Calculated properties

r²SCAN gives Fe6BeSi [P-6m2] a heat of formation of -0.08 eV per atom.
r2SCAN+U gives Cu2SrO3 [I4_1/amd] a mass density of 5.42 g/cm3 and an energy relative to the most stable decomposition products of 80 meV atom⁻¹.